DD-RSH-CAM predicts that substitutional Au on the Ga site in ordered Ga$_{0.25}$Al$_{0.75}$P (P-43m) (an ordered alloy) has a spectral width of the emission at room temperature (h⁺ capture, initial q = -2) of 0.26 eV.
HSE predicts that substitutional Al on the Y site paired with substitutional Al on the Y site in cubic yttrium sesquioxide (Ia-3) (in its lowest form at each charge) (remark: not checked against measurements) has an acceptor ionization energy (0/−) of 5.22 eV, a rate of change with pressure of E$_{T}$ − E$_{V}$ for the (0/-1) level of 38 meV/GPa and a pressure coefficient of E$_{C}$ − ε(0/-1) of -9 meV/GPa.
r²SCAN predicts that Pd at the Σ5 (310)/[001] symmetric tilt GB in body-centred cubic Mo (one solute atom per 0.78 nm²) (remark: this method missed its lab check) has a segregation energy at the most stable site, relative to a substitutional site in bulk Mo (negative = favorable segregation) of -0.82 eV.
r²SCAN+rVV10 predicts that Ge dangling bond back-bonded to two Ge and one O near the GeO$_{2}$/Ge(001) interface (0.9 Å into the Ge from interface 1, total charge 0, reaction: Ge• + NH3 → Ge-NH2 + H) (remark: one path at one site in one model; the bonds that change differ from those named; the released atom ends up bonded, not free; not checked against measurements) has an energy change from the isolated neutral dangling bond and gaseous NH$_{3}$ to the initial state of -1.07 eV, a ΔE$_{TS}$ vs. DB⁰ + NH$_{3}$(g) of 0.52 eV and an energy of the reaction-path end point relative to the neutral dangling bond and NH$_{3}$ at infinite separation of 0.35 eV.
r²SCAN predicts that Ru on Co's site in Co (Fm-3m) (108-site supercell) has a partial charge on ruthenium from Bader analysis of -0.33 e, a shortest ruthenium-cobalt distance of 2.53 Å, an offset Δr(Ru) from the lattice site of 0.00 Å, a coordination number of Ru of 12, a defect relaxation volume of 4.7 Å3 and an isotropic part of the elastic dipole tensor of 6.1 eV.
r²SCAN+rVV10 gives a gain peak (mostly the C-H stretch of CH bonded to two C and Ru) in the infrared difference spectrum (after less before, reacting groups only, field normal to the surface, 20 cm-1 line width) of the step O-H* + RuCp2 → O-Ru(C5H5)* + CpH on hydroxylated α-Al2O3(0001), with 15.3 bridging OH per nm² (1.4 nm² cell) (remark: such values missed their lab check in r2SCAN+rVV10; the product may have lower forms) a band position (harmonic approximation) of 3209 cm⁻¹.
optB88-vdW//rev-vdW-DF2 predicts that the reaction NbH3Cp2* → NbH2Cp2* + H* on Si-terminated NbSi2(10-12) precovered with 4.9 I per nm² (2.05 nm² cell) (remark: the same calculation in rev-vdW-DF2 missed its lab check on clean surfaces' barriers; the surface itself rearranges; any barrier to entering the layer is left out) has an apparent activation barrier, referenced to the gas-phase reactant of -0.58 eV.
PBEsol on HSE06 geometries gives Li on Zr's site in monoclinic ZrO2 (P21/c) (charge -2, spin 1/2, about C1 symmetry, nucleus: O with 3 Zr at 2.05 to 2.20 Å, 2.72 Å from the atom with the most spin) (remark: this charge is never the stable one) a Fermi contact hyperfine coupling a$_{iso}$ of ¹⁷O of -7.50 MHz, a ¹⁷O anisotropic hfi parameter (A∥ − a)/2 of -11.6 MHz and a N↑ − N↓ in the atom's Voronoi cell of 0.073 electrons.
PBE0-D3(BJ) on r²SCAN+rVV10 geometries gives the reaction Si-O + H2 → Si-H + H-O of one molecule with one Si-O bond in amorphous SiO2 of ordinary density, built by bond switching (at one 1.64 Å bond picked for a low product, with the attacked Si bonded to 4 O, and the leaving O to 2 Si at an angle of 143° to the bond) (remark: the same calculation in r2SCAN+rVV10 missed its lab check on reaction energies; the glass is a bond-switching model) a ΔE$_{rxn}$ (vs. free molecule + empty glass, negative = favourable) of 0.12 eV.
DD-RSH-CAM predicts that Ag on Y's site in YAl3N4 (Cm) (an ordered alloy) (remark: a further charge may be stable) has an upper limit of the stable charge-state range of 2 e and a lowest value of q among the stable charge states of -2 e.
HISS predicts that substitutional S on the O site paired with the O vacancy in zincite (zinc monoxide) (net spin 0 μB at charge +2 and 1 μB at charge +1, in a metastable form at charge +1) (remark: one charge is never the lowest (negative U)) has a configuration-coordinate difference ΔQ between the q = +2 and q = +1 equilibrium geometries of 6.37 amu^½ Å and a largest atomic displacement between the +2 and +1 charge states of 0.44 Å.
r²SCAN+rVV10 predicts that the reaction GeH3CH3(g) → GeH2CH3* + H* (dissociative adsorption) at the two atoms of one dimer (bare Ge and bare Ge) on otherwise H-covered Ge(001) with a (2×1) reconstruction (2.56 nm² cell) has a ΔZPE‡ (transition state minus adsorbed state) of -0.04 eV, a ZPE correction to the apparent activation barrier, measured from the separated reactants of -0.03 eV, a zero-point correction to E$_{ads}$ before reaction of 0.01 eV and a difference in zero-point energy between the product and the separated reactants (product minus reactants) of 0.02 eV.
B3LYP-D4/C-PCM gives the intermediate formed during Ga–N scission of the GaN model cluster GaF$_{2}$(H$_{2}$O)-NHGa(OH)$_{2}$(H$_{2}$O) by aqueous HF (3 further explicit waters, etchant at 1 mol/L, a path on which the metal first binds the new group; at this point: with the bond whole and a new group other than water on the metal) a gallium–nitrogen separation along the bond to the leaving group of 1.971 Å.
harmonic transition-state theory on optB88-vdW//rev-vdW-DF2 predicts that the reaction SiH2I2* → SiHI2* + H* on Ru/Si-terminated CsCl-type RuSi(110) precovered with 12.3 O per nm² (0.97 nm² cell) (remark: the same calculation in rev-vdW-DF2 missed its lab check on clean surfaces' barriers; the surface itself rearranges; the layer rearranges into a lower form than its reference; it may split as it lands; the layer has a lower arrangement that the search missed; counts from the reactant's rearranged layer; the search may have missed a lower arrangement of the layer; may include a further rebuilding of the surface) has a log10(k$_{1}$/s⁻¹), forward step, T = 200 °C of 2.5, a log10(k$_{1}$/s⁻¹), forward step, T = 300 °C of 4.2 and a log10(k$_{1}$/s⁻¹), forward step, T = 400 °C of 5.4.
r²SCAN+rVV10 gives CO on the clean TiO$_{2}$-terminated tetragonal SrTiO$_{3}$(001) surface (coverage 0.83 per nm², intact) (remark: the gap nearly closes, so it's sensitive to the cell and method; the real surface's reconstruction is left out; a bond of the surface opens) a net Bader charge of the adsorbate of 1.11 e, an adsorption-induced vacuum level shift of 0.17 eV and a size of the Hirshfeld-partitioned spin moment on the adsorbed species of 0.00 μB.
r²SCAN+rVV10 gives polar orthorhombic Hf$_{0.5}$Zr$_{0.5}$O$_{2}$ (space group 29) with a cation-site Ti fraction of 12.5% (clamped to the polar phase's (001) plane at -2% biaxial strain, in its own lowest orientation, one quasi-random Hf14Zr14Ti4O64 cell) an average volume per cation of 33.00 Å3 and a mean in-plane stress (tensile positive) of 0.0 GPa.